Calculated properties

Formula; Space group; System; Method; Remark; Result
Ba6PtIn2; P21/c; -; DFT-r2SCAN; -; "electric field gradient V_zz at In -5.89 ×10²¹ V/m²; electric field gradient asymmetry η at the indium nucleus 0.12; magnitude of e²qQ/h at the In site 110 MHz; highest NQR transition frequency for In 18.3 MHz"
Sr2Pd2Cu; C2/c; -; DFT-r2SCAN; -; "⟨V_Bader⟩(Sr) 19.9 Å3; ⟨V_Bader⟩(Pd) 26.9 Å3; ⟨V_Bader⟩(Cu) 22.0 Å3"
RbNa2LiH4; Cmcm; -; r²SCAN shifted to the HSE06 gap; -; "a-axis refractive index at 589 nm 1.70; b-axis refractive index at 589 nm 1.71; refractive index for 589 nm light polarised parallel to the c-axis 1.69"
KCuZrS3; Cmcm; -; DFT-r2SCAN; -; "electron effective mass along a 0.32 mₑ; electron effective mass along [001] 7.3 mₑ; b-axis electron effective mass 14 mₑ"
ScNiIn; P-62m; -; DFT-r2SCAN; metallic, and in good metals electrons carry most of the heat; "Pugh's ratio B/G 2.64; speed of sound (longitudinal) 4.83 km s⁻¹; transverse elastic wave velocity v_t 2.42 km s⁻¹; Debye sound velocity v_D 2.72 km s⁻¹; Debye temperature 311 K; lower limit of lattice thermal conductivity 0.79 W/m-K"
cotunnite (PbCl2); Pnma; -; r²SCAN+rVV10; -; "b-axis electron effective mass 0.65 mₑ; electron effective mass along a 0.68 mₑ; electron effective mass along [001] 1.0 mₑ"
VMoB3; Cmcm; -; DFT-r2SCAN; -; "B–B nearest-neighbor distance 1.72 angstrom; nearest-neighbour bond length d(Mo–B) 2.27 angstrom; nearest-neighbour bond length d(V–B) 2.31 angstrom"
vanadium aluminium carbide (V2AlC); R-3m; -; DFT-r2SCAN; -; absorptive part ε_2 of the interband dielectric function averaged from 800 to 2500 nm 41
Ta4Fe2N; Fd-3m; -; DFT-r2SCAN; -; "orbital-resolved DOS at E_F for Ta 5d (eV⁻¹ per Ta atom) 0.41; orbital-resolved DOS at E_F for Fe 3d (eV⁻¹ per Fe atom) 0.50; orbital-resolved DOS at E_F for N 2p (eV⁻¹ per N atom) 0.044"
Cr2RhWO8; Cmmm; -; r²SCAN+U; -; "3d-projected electron count per Cr site in the occupied bands 4.0; VBM-referenced center of mass of the occupied Cr 3d partial DOS -2.80 eV; 4d-projected electron count per Rh site in the occupied bands 7.1; VBM-referenced center of mass of the occupied Rh 4d partial DOS -3.23 eV; 5d-projected electron count per W site in the occupied bands 2.9; VBM-referenced center of mass of the occupied W 5d partial DOS -5.91 eV"
VRu6Si5; Cmmm; -; DFT-r2SCAN; -; magnetic moment per atom 0.00 μB per atom
Zr3Cu4Zn4; Immm; -; DFT-r2SCAN; -; "interband part of Im ε(ω) at a photon energy of 3 eV 12; interband part of Im ε(ω) at a photon energy of 5 eV 7.6"
SrCeAgSe2S; Cmcm; -; r²SCAN+rVV10; -; "b-axis electron effective mass 1.2 mₑ; electron effective mass along a 2.0 mₑ; electron effective mass along [001] 2.9 mₑ"
Cu5Sn2S7; Cc; -; DFT-r2SCAN; -; density of states at the Fermi energy including spin-orbit interaction 0.38 per eV per atom
MnFeRh6; P4/mmm; -; DFT-r2SCAN; -; "R(450 nm) 71 %; R(550 nm) 75 %; R(633 nm) 76 %; R(650 nm) 76 %"
HfTaNi4; Imma; -; DFT-r2SCAN; -; "real permittivity ε′ at 633 nm 12; imaginary part of the dielectric constant at a wavelength of 633 nm 13"
Mg2Cu7Al12; P-6; -; DFT-r2SCAN; -; "elastic constant C11 195 GPa; elastic constant C12 52.4 GPa; elastic constant C13 88.3 GPa; elastic constant C33 75.4 GPa; elastic constant C44 53.0 GPa"
LaRhPdIn; P-6m2; -; DFT-r2SCAN; -; "elastic constant C11 135 GPa; elastic constant C12 81.2 GPa; elastic constant C13 58.0 GPa; elastic constant C33 109 GPa; elastic constant C44 27.1 GPa"
Ba2AlSnTe5; Cmc2_1; -; r²SCAN+rVV10; -; E_f -1.16 eV atom⁻¹
La2Pd6Au; P-3m1; -; DFT-r2SCAN; -; ρλ along the worst axis 47.9 ×10⁻¹⁶ Ω m²
Nb5Ru6Cu; Immm; -; DFT-r2SCAN; -; "electric field gradient V_zz at Cu 0.14 ×10²¹ V/m²; electric field gradient asymmetry η at the copper nucleus 0.90; magnitude of e²qQ/h at the Cu site 0.725 MHz; highest NQR transition frequency for Cu 0.408 MHz"
La2CoInSn; P4/mmm; -; DFT-r2SCAN; -; "elastic constant C11 94.5 GPa; elastic constant C12 39.3 GPa; elastic constant C13 32.0 GPa; elastic constant C33 170 GPa; elastic constant C44 33.4 GPa; elastic constant C66 19.9 GPa"
Tm2Fe17C3; R-3m; -; DFT-r2SCAN; -; density of states at the Fermi level 0.52 per eV per atom
C4H5N3I2; P-1; -; r²SCAN+rVV10; -; "m_e* at 17° from a 0.50 mₑ; conduction-band effective mass 17° off the ac-plane normal 1.7 mₑ; effective mass of electrons along the ab-plane normal 38 mₑ"
Na2AgAsO4; Pmn2_1; -; DFT-r2SCAN; -; "4d-projected electron count per Ag site in the occupied bands 9.9; VBM-referenced center of mass of the occupied Ag 4d partial DOS -1.36 eV; 4s-projected electron count per As site in the occupied bands 0.5; VBM-referenced center of mass of the occupied As 4s partial DOS -8.45 eV; 4p-projected electron count per As site in the occupied bands 1.2; VBM-referenced center of mass of the occupied As 4p partial DOS -4.98 eV"
C5H6FN3O3; P2_1/m; -; r²SCAN + SOC; -; "hole-band spin splitting 0.00 meV; linear spin-splitting coefficient for holes 0.00 eV Å; spin splitting of the conduction band 0.00 meV; conduction-band spin-splitting coefficient α 0.00 eV Å"
Ag2GaSn; P2_1/m; -; DFT-r2SCAN; -; "interband part of Im ε(ω) at a photon energy of 0.5 eV 91; interband part of Im ε(ω) at a photon energy of 0.75 eV 65; interband part of Im ε(ω) at a photon energy of 1 eV 52; interband part of Im ε(ω) at a photon energy of 1.25 eV 44; interband part of Im ε(ω) at a photon energy of 1.5 eV 30; interband part of Im ε(ω) at a photon energy of 2 eV 19"
AsP3; Pm; -; r²SCAN+rVV10; -; "average As Bader charge 0.23 e; average P Bader charge -0.08 e"
SrTl3; Pm-3m; -; DFT-r2SCAN; -; compression modulus 33 GPa
YZrSi; P4/nmm; -; DFT-r2SCAN; -; "elastic constant C11 133 GPa; elastic constant C12 69.0 GPa; elastic constant C13 53.4 GPa; elastic constant C33 172 GPa; elastic constant C44 53.6 GPa; elastic constant C66 45.9 GPa"
LiEu2Si3; C2/m; 151Eu Mössbauer spectrum; DFT-r2SCAN; -; site-averaged isomer shift δ_IS (rel. to EuF3) -8.6 mm/s
LaRh2O6; P-31m; -; DFT-r2SCAN; -; "average La Bader charge 2.29 e; average Rh Bader charge 1.75 e; average O Bader charge -0.96 e"